First-principles data

formula; symmetry; case; functional; remark; result
a Si dangling bond (backed by two O and one Si) near the interface of SiO2 on Si(110); -; 1.4 Å into the amorphous SiO2 from interface 1, total charge 0, reaction: Si-H → H in one of that atom's back bonds; HISS; "one path at one site in one model; the bonds that change differ from those named; a lower spin state wasn't relaxed; the same calculation in HSE06 missed its lab check"; "forward barrier 2.91 eV; reverse barrier 0.98 eV"
diamond cubic Si; Fd-3m; Fe on Si's site, charge 0, spin 2, about Cs symmetry, nucleus: Si with 3 Si at 2.34 to 2.35 Å and 1 Fe at 2.39 Å, 2.39 Å from the atom with the most spin; DD-PBE0 on HSE06 geometries; -; net spin on the atom (in its Voronoi cell) 0.137 electrons
HI on (2×1) Si0.5Ge0.5(100) with the dimer dangling bonds saturated by hydrogen, one H per dimer atom; -; intact molecule, surface coverage 0.82 nm^-2; r²SCAN+rVV10; one random arrangement of the alloy; "deformation energy of the surface 0.01 eV; deformation energy of the adsorbate 0.00 eV; interaction energy of the deformed adsorbate and surface -0.20 eV; nonlocal dispersion term of the adsorption energy -0.15 eV; zero-point energy change on adsorption 0.02 eV; highest harmonic wavenumber of the adsorbate 2151 cm-1"
asymmetric 61.9° grain boundary (1 -5 5)/(-7 -1 1) (Σ17) in fcc Ir; -; -; PBEsol + Landauer transport; the same calculation in r2SCAN missed its lab check; "specific resistance 0.475 fΩ m²; mean electron reflection probability (incident from the (1 -5 5) grain) 49.0 %; mean electron reflection probability (incident from the (-7 -1 1) grain) 49.6 %; Landauer conductance per area 1.038 ×10¹⁵ S/m²"